DFT results

m-hafnium(IV) oxide, W_Hf-S_O, charge +1, spin 1/2, on the O site with 4 Hf at a mean 2.20 Å, about C1 symmetry, nucleus: Hf with 7 O at 2.05 to 2.24 Å, 3.42 Å from the atom with the most spin
functional: r2SCAN on HSE06 geometries
remark: hardly checked against measurements for such a metal; the isotropic part lacks core polarization
isotropic ¹⁷⁷Hf hyperfine coupling a: 24.1 MHz
axial ¹⁷⁷Hf hyperfine coupling b (A∥ = a + 2b): 0.85 MHz